crystal; space group; case; method; remark; result
beta-carborundum; -; As_C center, q = +1, n_def = 1 × 10²⁰ cm⁻³, no scattering by free carriers; PBEsol (partly with r2SCAN force constants) + T-matrix and Boltzmann transport; "the same calculation in r2SCAN missed its lab check on dopants that give free carriers; may not be converged in the phonon mesh"; LTC at 300 K with the defect modelled solely by its mass difference ΔM 218 W/mK
wurtzite AlN; P63mc; Sr on Al's site, charge -1, no free-carrier scattering, 1e20 defects/cm³, averaged over directions; HSE06 (partly with r2SCAN force constants) + T-matrix and Boltzmann transport; "the same calculation in r2SCAN missed its lab check on dopants that give free carriers; the defect's scattering is probably a little low"; lattice thermal conductivity at 300 K with defect scattering from force-constant changes only 142 W/mK
β-gallia; -; La_Ga center, 1 × 10²⁰ charge-neutral defects per cm³ on octahedral gallium sites, mean over crystal directions; r2SCAN + T-matrix and Boltzmann transport; this method missed its lab check; "phonon thermal conductivity kph at 300 K for a Casimir length of 20 nm 5.11 W/mK; phonon thermal conductivity kph at 300 K for a Casimir length of 100 nm 7.51 W/mK; phonon thermal conductivity kph at 300 K for a Casimir length of 1000 nm 10.4 W/mK"